formula & space group & theory & volume per atom [A^3/atom] \\
\hline
LiAu$_2$Si & Fm$\bar{3}$m & PET-OMat-S (machine-learned potential) & 15.6 \\